SrFe2O4 (P21), element: Fe / PBEsol+U+V / mean U_LR 6.24 eV / average metal–ligand intersite Hubbard V from linear response 1.47 eV / PBEsol+U+V d-orbital weight at the VBM 15 %
Os2MgO6 (P4_2/mnm, no. 136), element: Os / PBEsol+U+V / mean U_LR 4.63 eV / average metal–ligand intersite Hubbard V from linear response 1.23 eV / PBEsol+U+V d-orbital weight at the VBM 29 %